DFT results

At the LC-ωPBE level, a near-interface Ga dangling bond backed by three N, SiO2 on the polar faces of Al0.25Ga0.75N (0.6 Å into the Al0.25Ga0.75N from interface 1, the metal face, (0001), of Al0.25Ga0.75N against SiO2, total charge 0, reaction: among the atoms of Ga• + NH3, a step that breaks N-H and forms Ga-H) (remark: one path at one site in one model; not checked against measurements) shows an energy of the initial state relative to the neutral dangling bond alone and NH3 in the gas of -1.21 eV and an energy of the final state relative to the neutral dangling bond alone and NH3 in the gas of 0.17 eV.
According to PBEsol ΔSCF on r²SCAN geometries, Ge on Al's site next to a vacancy of N in wurtzite AlN (space group P63mc) (charge -2, atom: Ge with 3 N at 2.34 to 2.86 Å and 4 Al at 2.36 to 2.89 Å, part of the defect) (remark: such values missed their lab check) has a core-level Ge 2p binding-energy shift (relative to Ge on Al's site at charge +1) of -4.26 eV.
According to HSE06-D3(BJ)//r²SCAN+rVV10, a neutral Al atom on C's site in H-saturated diamond(110) (surface supercell of 1.07 nm²) (remark: r2SCAN+rVV10 missed its lab check; includes a rearrangement of the surface) has a segregation energy from the fifth atomic layer to the second atomic layer (negative if favourable) of -1.49 eV.
At the PBEsol on r²SCAN geometries level, Ir incorporated on the N sublattice in V2N (space group P-31m, #162) (lowest-energy inequivalent site) (remark: not checked against measurements) shows a solution energy (against bulk Ir and N2) of 6.72 eV.
According to r²SCAN+rVV10, the P21/c monoclinic phase of HfO2 with Ca dopants on 6.25% of cation sites and Nb co-dopants on 12.5% (fully relaxed, single Hf26Nb4Ca2O64 SQS) has a monoclinic angle of 99.2 degrees and a volume per cation site of 34.22 Å³.
According to LAK with a full core hole on r²SCAN geometries, an O atom (neighbours Ga at 1.82 Å (which has 4 O), Ga at 1.83 Å (4 O); 3.11 Å from the defect) at an O vacancy (charge 0; the missing O was bonded to 2 In, 1 Ga and 1 Zn; nearest metals Ga at 2.0 Å, Zn at 2.5 Å, In at 2.6 Å, In at 2.9 Å and Zn at 3.3 Å) in reduced-density amorphous InGaZnO4 (ρ = 4.75 g cm⁻³) (broadened by 1 eV, energy scale aligned to the experimental peak of ZnO) (remark: such values missed their lab check; a learned potential made the glass) has an onset of the O K-edge absorption (where the cross-section reaches 0.25 Mb) of 530.89 eV, a centroid of the O K-edge absorption (over 528 to 548 eV) of 538.39 eV and a peak energy of the O K-edge absorption (the only peak) of 535.2 eV.
According to spin-polarized r²SCAN+rVV10 on geometries relaxed without spin, a short-circuited VN(111)/Hf0.5Zr0.5O2(001)/VN(111) capacitor with a polar Pca2_1 film and V-terminated electrodes (8 cation planes thick, ordered alloy, rock-salt VN strained to fit the film, abrupt single-domain model, polarization counted from cubic fluorite, polarized from bottom to top, with one O moved from the film's outermost layer into the electrode at the top interface, one per 79 Å², neutral cell) (remark: the same calculation in r2SCAN+rVV10 missed its lab check; an electrode reconstructed; the vacancy moved or changed its form; the defect may be spread over several sites; includes a change in the film far from the defect) has an energy to move that O into the electrode of 1.36 eV.
At the LAK on r²SCAN geometries level, a Zn atom (bonded to 4 O; 3.93 Å from the defect) at interstitial H (charge +1; as a hydroxyl; nearest metals Ga at 2.3 Å, Zn at 2.5 Å, Ga at 2.7 Å, In at 2.7 Å and Ga at 3.0 Å) in amorphous indium gallium zinc oxide with an atomic ratio of In:Ga:Zn = 3:2:1 (remark: such values missed their lab check; a learned potential made the glass; the sign means little, as η is near 1) shows a quadrupole coupling C_Q of ⁶⁷Zn of -20.1 MHz.